We ran r2SCAN-D4//ωB97X-D3(BJ) on the gas-phase dissociation SiCl3(NHtBu) → SiCl2(NHtBu) + Cl (remark: not checked against measurements) and found that its 0 K bond dissociation energy is 4.62 eV.
We ran B2GP-PLYP-D3(BJ)//ωB97X-D3(BJ) on the gas-phase dissociation B(NCO)3 → B(NCO)2 + NCO (remark: not checked against measurements) and found that its 0 K bond dissociation energy is 5.72 eV.